Calculated properties

| formula | case | functional | remark | result |
|---|---|---|---|---|
| hydroxylated α-cristobalite SiO<sub>2</sub>(101) with 4.9 single silanols per nm² | etch step (*CH2)(*O)2SiF + HF(g) + NH3(g) → (*O)2SiF2 + *CH3 + NH3(g) (HF breaking the Si-C back bond, with NH3 as the proton's relay; CH2 in place of one of the site's O neighbours), 1.63 nm^2 surface supercell | r2SCAN+rVV10 | this method missed its lab check on barriers | activation energy E<sub>a</sub>, referenced to the adsorbed state 2.18 eV; transition state energy with respect to the separated reactants 0.57 eV; backward barrier from the adsorbed product state 1.79 eV |
| fluorinated wurtzite ZnO(0001), with 5.6 bridging F per nm² | etch step *ZnF2 + *O + HF(g) + H2O(g) → *ZnF2-F + *O-H + H2O(g), where F is shared with Zn and Zn (HF splitting its H-F bond over ZnF2 and O, with H2O as the proton's relay), 1.08 nm^2 surface supercell | RPBE//r2SCAN+rVV10 | not checked against measurements; a higher saddle may lie on the way; the barrier may be largely the molecule's release from another site; the polar slab has an unscreened field | activation energy E<sub>a</sub>, referenced to the adsorbed state 1.41 eV; transition state energy with respect to the separated reactants 0.27 eV |
| bare (110) facet of In<sub>0.5</sub>Ga<sub>0.5</sub>As | etch step *GaBr2 + Br2(g) → *GaBr2-Br + Br (on 1 As), where Br is shared with In (Br2 splitting its Br-Br bond; once the site has reacted with 2 Br2), 1.46 nm^2 surface supercell | RPBE//r2SCAN+rVV10 | not checked against measurements; a barrierless path may exist; a higher saddle may lie on the way; a lower path may exist; the alloy is an ordered stand-in; the reference surface relaxed to a lower form; the saddle covers only a later part of the step | activation barrier relative to the initial state 0.59 eV; transition state energy with respect to the separated reactants -1.33 eV |
| H-covered Ge(001)-2×1 | reaction AsH3(g) + H* → AsH2* + H2(g) (exchange with a surface group; the two bonds swap partners) at a surface Ge atom, 2.56 nm² cell | RPBE//r2SCAN+rVV10 | not checked against measurements | E<sub>a</sub> (relative to the adsorbed state) 1.60 eV; E<sub>TS</sub> relative to separated reactants 1.80 eV; backward barrier from the adsorbed products 2.10 eV; overall energy barrier including desorption (largest rise from any state to a later one) 1.80 eV |
| 2×1-reconstructed Si(100) surface with each dimer atom capped by a single hydrogen atom | reaction Si-H* + SiH3(NiPr2) → Si-NiPr2* + SiH4 (ligand's swap with surface hydrogen), slab area 1.18 nm² per cell | HSE06-D3(BJ)//r2SCAN+rVV10 | not checked against measurements; a higher saddle may lie on the way | forward barrier from the adsorbed state 1.63 eV; TS energy relative to isolated reactants 1.05 eV; backward activation energy from the adsorbed product complex 1.02 eV; overall energy barrier including desorption (largest rise from any state to a subsequent one) 1.63 eV |
| a-Si<sub>2</sub>N<sub>2</sub>O (1.7 NH<sub>2</sub> nm⁻², 3.4 OH nm⁻², 3.4 NH nm⁻²) | etch step (*NH)2(*O)Si(OH) + HF(g) + HF(g) → (*NH)2SiF(OH) + *OH + HF(g) (HF breaking the Si-O back bond, with a second HF as the proton's relay), Si center, neighbors before reaction O (1.62 Å), O (1.66 Å), N (1.70 Å) and N (1.73 Å), scission of the 1.66 Å bond, 1.18 nm² cell | HSE06-D3(BJ)//r2SCAN+rVV10 | r2SCAN+rVV10 missed its lab check on barriers; a higher saddle may lie on the way; a lower path may exist; its edge-sharing tetrahedra may be unusually reactive; one patch of a glass that a learned potential made; one site of one small amorphous model; the surface is metastable, as it has a lower form | forward barrier from the adsorbed state 2.81 eV; TS energy relative to isolated reactants 1.20 eV; backward barrier from the surface-bound products 2.18 eV |
| (0001) surface of GaN with three quarters of the topmost gallium atoms capped by OH and the remainder by H<sub>2</sub>O | etch step *Ga + *OH + HBr(g) → *Ga-Br + H2O(g) (HBr turning OH into H2O), 1.05 nm^2 surface supercell | rev-vdW-DF2//r2SCAN+rVV10 | not checked against measurements; a higher saddle may lie on the way; other bonds change too; the polar slab has an unscreened field; the saddle covers only a later part of the step; the saddle may be that of another motion; the surface is metastable, as it has a lower form | activation barrier relative to the initial state 0.29 eV; transition state energy with respect to the separated reactants -0.50 eV |
| hydroxylated (0001) surface of hexagonal La<sub>2</sub>O<sub>3</sub> with 10.0 OH groups per nm² | reaction O-Ta(NMe2)4* + H2O → O-Ta(NMe2)3(OH)* + HNMe2 (co-reactant's ligand exchange; following O-H* + Ta(NMe2)5 → O-Ta(NMe2)4* + HNMe2; the grafted Ta is bonded to one O of the surface), periodic surface cell, 1.20 nm² | RPBE//r2SCAN+rVV10 | r2SCAN+rVV10 missed its lab check on barriers; a higher saddle may lie on the way; the barrier may be largely the molecule's release from another site | E<sub>a</sub> (relative to the adsorbed state) 0.88 eV; E<sub>TS</sub> relative to separated reactants 0.61 eV; backward barrier from the adsorbed products 1.24 eV |
| H-covered 3C-SiC(001) 2×1 surface | reaction SiH4(g) + H* → SiH3* + H2(g) (exchange with a surface group; the molecule's Si atom gives one of its own H atoms to the leaving group, and takes the surface's) at a surface Si atom, periodic surface cell, 1.52 nm² | r2SCAN+rVV10 | not checked against measurements | E<sub>a</sub> (relative to the adsorbed state) 2.36 eV; E<sub>TS</sub> relative to separated reactants 2.19 eV; backward barrier from the adsorbed products 2.10 eV; overall energy barrier including desorption (largest rise from any state to a later one) 2.36 eV |
| otherwise H-covered diamond(111) surface | reaction SiH3* → SiH2* + H* (decomposition of an adsorbed fragment; the group's H moves to a surface C atom that is two bonds from its site) at two neighbouring top atoms (C-SiH3 and bare C), slab area 0.88 nm² per cell | RPBE//r2SCAN+rVV10 | r2SCAN+rVV10 missed its lab check on barriers | activation energy 0.47 eV; reverse barrier 0.87 eV |
| amorphous-phase Y<sub>2</sub>Si<sub>2</sub>O<sub>7</sub> | reaction Si-O + NH3 → Si-NH2 + H-O of one molecule with one Si-O bond, one scissile bond (1.61 Å, chosen for a low TS), attacked Si center bound to 4 O, leaving-group O to 1 Si and 2 Y at 88° and 141° to the scissile bond | r2SCAN on r2SCAN+rVV10 geometries | barely checked against measurements; a learned potential made the glass; other bonds change too; probably about 0.2 eV too low, to judge by coupled cluster on molecules; the search is unsure in glasses with a metal; the highest of 2 saddles; includes the molecule's move from another atom, where it may react more easily; the attacked bond doesn't fully break | reaction barrier measured from the molecule's most stable state beside the bond 1.19 eV |
| monoclinic HfO<sub>2</sub>(-111) with hydroxyl coverages of 2.3 OH/nm² (terminal) and 2.3 OH/nm² (bridging) | reaction O-H* + InMe3 → O-InMe2* + CH4 (first ligand exchange), periodic surface cell, 1.31 nm² | HSE06-D3(BJ)//r2SCAN+rVV10 | r2SCAN+rVV10 missed its lab check on barriers | E<sub>a</sub> (relative to the adsorbed state) 0.73 eV; E<sub>TS</sub> relative to separated reactants -0.69 eV; backward barrier from the adsorbed products 1.37 eV; overall energy barrier including desorption (largest rise from any state to a later one) 0.73 eV |
| α-Al<sub>2</sub>O<sub>3</sub> (0001) surface without adsorbates | etch step Br2(g) → Br (on 1 Al) + Br (on 1 O), with the surface's O-Al formed (Br2 breaking its Br-Br bond), supercell cross-section 1.37 nm² | HSE06-D3(BJ)//r2SCAN+rVV10 | not checked against measurements | forward barrier from the adsorbed state 0.37 eV; TS energy relative to isolated reactants -0.37 eV; reverse barrier 0.33 eV |
| amorphous AlOF model | ligand transfer F* + Ga(CH3)3 → CH3* + GaF(CH3)2, which hands CH3 to a top Al atom (originally bonded to 4 F and 2 O), 1.39 nm^2 surface supercell | RPBE//r2SCAN+rVV10 | r2SCAN+rVV10 missed its lab check on barriers; a higher saddle may lie on the way; a lower path may exist; one site of one small amorphous model; the barrier may be largely the molecule's release from another site; the starting site has a lower form | activation energy E<sub>a</sub>, referenced to the adsorbed state 0.76 eV; transition state energy with respect to the separated reactants 1.09 eV; backward barrier from the adsorbed product state 0.09 eV |
| amorphous Zr2Al2O7 | reaction Zr-O + NH3 → Zr-NH2 + H-O of one molecule with one Zr-O bond, at one 2.17 Å bond picked as typical, with the attacked Zr bonded to 8 O, and the leaving O to 1 Al and 2 Zr at angles of 97° and 112° to the bond | r2SCAN+rVV10 | barely checked against measurements; a learned potential made the glass; other bonds change too; probably about 0.2 eV too low, to judge by coupled cluster on molecules; the search is unsure in glasses with a metal; includes the molecule's move from another atom, where it may react more easily; the attacked bond doesn't fully break | reaction barrier measured from the molecule's most stable state beside the bond 2.49 eV |
| amorphous-phase Nb<sub>2</sub>O<sub>5</sub> | reaction Nb-O + NH3 → Nb-NH2 + H-O of one molecule with one Nb-O bond, site selected as typical, Nb–O distance 2.05 Å, first shell of 7 O for the attacked Nb and 2 Nb for the leaving O, Nb–O–Nb = 110° | r2SCAN on r2SCAN+rVV10 geometries | barely checked against measurements; a learned potential made the glass; other bonds change too; probably about 0.2 eV too low, to judge by coupled cluster on molecules; the search is unsure in glasses with a metal; includes the molecule's move from another atom, where it may react more easily; the attacked bond doesn't fully break | reaction barrier measured from the molecule's most stable state beside the bond 2.09 eV |
| hydroxylated monoclinic ZrO2(-111), with 4.5 bridging OH per nm² | reaction (O)2Zr(NEtMe)2* + H2O → (O)2Zr(NEtMe)(OH)* + HNEtMe (co-reactant's ligand exchange; following O-H* + Zr(NEtMe)4 → O-Zr(NEtMe)3* + HNEtMe and then O-H* + O-Zr(NEtMe)3* → (O)2Zr(NEtMe)2* + HNEtMe; the grafted Zr is bonded to four O of the surface), 1.33 nm² cell | RPBE//r2SCAN+rVV10 | r2SCAN+rVV10 missed its lab check on barriers; the reference surface relaxed to a lower form | activation barrier, largest rise from a minimum to a saddle 0.35 eV |
| (111)A-oriented InP with a clean 2×2 surface | reaction CBr4(g) → CBr3* + Br* (dissociative adsorption; CBr3 goes to the P atom and Br to the In atom) at two bonded surface atoms (bare In and bare P), periodic surface cell, 1.80 nm² | HSE06-D3(BJ)//r2SCAN+rVV10 | r2SCAN+rVV10 missed its lab check on barriers; a spin crossing wasn't calculated | E<sub>a</sub> (relative to the adsorbed state) 0.62 eV; E<sub>TS</sub> relative to separated reactants -0.11 eV; reverse barrier 1.40 eV; overall energy barrier (largest rise from any state to a later one) 0.62 eV |
| amorphous-phase LaAlO<sub>3</sub> | reaction La-O + CH3OH → La-OCH3 + H-O of one molecule with one La-O bond, attack at the La of one LaO7 unit, on a typical 2.33 Å bond whose leaving O is linked to 1 Al and 2 La at 98° and 131° to it | PBE0-D3(BJ) on r2SCAN+rVV10 geometries | barely checked against measurements; a learned potential made the glass; other bonds change too; probably about 0.2 eV too low, to judge by coupled cluster on molecules; the search is unsure in glasses with a metal; the attacked bond doesn't fully break; a higher saddle may lie on the way | reaction barrier measured from the molecule's most stable state beside the bond 0.98 eV |
| Si<sub>0.5</sub>Ge<sub>0.5</sub>(100)-2×1 with one Cl saturating the dangling bond of each dimer atom | etch step (*Si)SiCl3 → *SiCl + SiCl2(g) (SiCl2 leaving; once the site has reacted with 2 HCl), reacting Si with initial Si–Cl 2.04, 2.04, 2.04 Å and Si–Si 2.38 Å, 2.04 Å and 2.38 Å bonds cleaved, 1.22 nm² supercell | RPBE//r2SCAN+rVV10 | r2SCAN+rVV10 missed its lab check on barriers; includes the strain of a crowded layer; one random arrangement of the alloy | energy barrier 1.36 eV |
| ZrF<sub>4</sub>(-111) in the β phase | ligand transfer F* + Ga(CH3)3 → CH3* + GaF(CH3)2, which hands CH3 to a top Zr atom (originally bonded to 6 F), 1.80 nm^2 surface supercell | HSE06-D3(BJ)//r2SCAN+rVV10 | r2SCAN+rVV10 missed its lab check on barriers; a higher saddle may lie on the way; a lower path may exist | activation energy E<sub>a</sub>, referenced to the adsorbed state 0.57 eV; transition state energy with respect to the separated reactants -0.08 eV; backward barrier from the adsorbed product state 0.44 eV |
| bare AlAs(001)-c(4×4)β | reaction PH3(g) → PH2* + H* (dissociative adsorption) at the two atoms of one dimer (bare As and bare As), central dimer of the block, 1.28 nm² supercell | rev-vdW-DF2//r2SCAN+rVV10 | r2SCAN+rVV10 missed its lab check on barriers | forward barrier from the adsorbed state 1.80 eV; TS energy relative to isolated reactants 1.57 eV; overall energy barrier (largest rise from any state to a subsequent one) 1.80 eV |
| AlN(0001) with H background coverage around the reaction site | reaction C2H5* → H* + C2H4(g) (β-hydride elimination; the group's β H atom goes to a surface Al atom that is two bonds from its site) at two neighbouring top atoms (Al-C2H5 and Al-H), H on 3 of every 4 surface atoms, 1.00 nm² slab cell | RPBE//r2SCAN+rVV10 | not checked against measurements | activation barrier 0.92 eV; backward barrier from the adsorbed products 0.01 eV; overall energy barrier including desorption (largest rise from any state to a later one) 1.22 eV |
| amorphous Si3N4 with 4.3 F and 4.3 NH per nm² | etch step (*N)SiF3 + H(g) → *N• + SiHF3(g) (H• breaking the last Si-N back bond, from the Si side; once the site has reacted with 2 HF), at a site with one Si that starts bonded to F at 1.57, F at 1.58, F at 1.58 and N at 1.67 Å, whose 1.67 Å bond breaks, 1.16 nm² cell | rev-vdW-DF2//r2SCAN+rVV10 | r2SCAN+rVV10 missed its lab check on barriers; any barrier to the etchant's arrival is left out; its edge-sharing tetrahedra may be unusually reactive; no saddle was found; one patch of a glass that a learned potential made; one site of one small amorphous model; semilocal DFT tends to lower or remove radicals' barriers; the surface is metastable, as it has a lower form | forward barrier from the adsorbed state 0.91 eV; overall energy barrier (largest increase from any state to a subsequent one, including desorption) 0.91 eV |
| otherwise hydrogen-covered Al<sub>0.5</sub>Ga<sub>0.5</sub>N(0001) surface | reaction CH3* + H* → CH4(g) (recombinative desorption) at two neighbouring top atoms (Ga-CH3 and Ga-H), θ(H) = 3/4 of atop sites, 1.02 nm² surface cell | r2SCAN+rVV10 | this method missed its lab check on barriers; one random arrangement of the alloy | activation energy 2.41 eV; backward activation energy from the adsorbed product complex 0.39 eV |
| bare (110) facet of GaP | etch step SF4(g) → F (on 1 Ga) + SF3 (on 1 P) (SF4 breaking its S-F bond), 1.25 nm^2 surface supercell | r2SCAN+rVV10 | not checked against measurements; a lower path may exist; no saddle was found | activation barrier relative to the initial state 0.00 eV |
| amorphous-phase GeS<sub>2</sub> | reaction S-S + H2 → S-H + H-S of one molecule with one S-S bond, at one 2.05 Å bond picked for a low transition state and as typical, with the attacked S bonded to 1 S and 1 Ge, and the leaving S to 1 S and 1 Ge at an angle of 100° to the bond | r2SCAN+rVV10 | barely checked against measurements; a learned potential made the glass; other bonds change too; probably about 0.2 eV too low, to judge by coupled cluster on molecules | reaction barrier measured from the molecule's most stable state beside the bond 1.95 eV |
| amorphous-phase As<sub>2</sub>Se<sub>3</sub> | reaction Se-Se + HF → Se-F + H-Se of one molecule with one Se-Se bond, bond with min. E<sub>TS</sub> among those tested | r2SCAN on r2SCAN+rVV10 geometries | barely checked against measurements; a learned potential made the glass; probably about 0.2 eV too low, to judge by coupled cluster on molecules; the attacked bond doesn't fully break; a higher saddle may lie on the way | reaction barrier measured from the molecule's most stable state beside the bond 1.93 eV |
| otherwise H-passivated Ge(001)-2×1 surface | reaction B2H6(g) → BH3* + BH3(g) (dissociative adsorption; one BH3 stays on the Ga atom) at the two atoms of one dimer (bare Ge and bare Ga), periodic surface cell, 2.56 nm² | RPBE//r2SCAN+rVV10 | r2SCAN+rVV10 missed its lab check on barriers; the products lie above the transition state; the saddle covers only part of the step | E<sub>a</sub> (relative to the adsorbed state) 0.45 eV; E<sub>TS</sub> relative to separated reactants 0.60 eV; overall energy barrier including desorption (largest rise from any state to a later one) 0.90 eV |
| H-terminated 4H-SiC(11-20) | reaction Cl(g) + H* → HCl(g) (abstraction by a radical) at a surface Si atom, periodic surface cell, 1.07 nm² | HSE06-D3(BJ)//r2SCAN+rVV10 | r2SCAN+rVV10 missed its lab check on barriers; a barrierless path may exist; a lower path may exist; other bonds change too | activation barrier from the start of the path 0.43 eV; E<sub>TS</sub> relative to separated reactants -0.43 eV; backward barrier from the adsorbed products 0.63 eV; overall energy barrier including desorption (largest rise from any state to a later one) 0.45 eV |
| α-AlF<sub>3</sub>(01-12) with one extra AlF<sub>3</sub> formula unit | ligand transfer F* + Hhfac → hfac* + HF, which hands hfac to the added Al atom (originally bonded to 5 F), 1.92 nm^2 surface supercell | ωB97M-V//r2SCAN+rVV10 | r2SCAN+rVV10 missed its lab check on barriers; a higher saddle may lie on the way; a lower path may exist; the barrier may be largely the molecule's release from another site | activation energy E<sub>a</sub>, referenced to the adsorbed state 2.11 eV; transition state energy with respect to the separated reactants 0.34 eV; backward barrier from the adsorbed product state 0.16 eV |
| amorphous HfSiO4 | reaction Si-O + HBr → Si-Br + H-O of one molecule with one Si-O bond, at the bond with the lowest transition state found | rev-vdW-DF2 on r2SCAN+rVV10 geometries | barely checked against measurements; a learned potential made the glass; probably about 0.2 eV too low, to judge by coupled cluster on molecules; the search is unsure in glasses with a metal; the molecule may have easier ways to react; counts from a state in which the molecule or bond has already parted; the attacked bond doesn't fully break; a higher saddle may lie on the way; the molecule is no longer intact at the start | reaction barrier measured from the molecule's most stable state beside the bond 0.45 eV |